DFT results

Cu adatom at a close-packed step on Cu(100) with Zn at alternate step-edge sites by RPBE (remark: the added element's arrangement is assumed) => adatom energy at the step bottom relative to the terrace -0.303 eV
charge-compensated La/Ti co-doped polar orthorhombic Hf₀.₅Zr₀.₅O₂ (Pca2_1) with La on 12.5% and Ti on 6.25% of cation sites and vacancies on 3.12% of O sites, fully relaxed, one Hf₁₃Zr₁₃La₄Ti₂O₆₂ SQS, uniform shift-across (SA) switching path through Pbcm, O passing through the cation planes by r²SCAN+rVV10 (remark: includes an atom's hop to another site) => average anion displacement relative to the cations 0.837 Å, path-averaged Z* per anion -2.00 e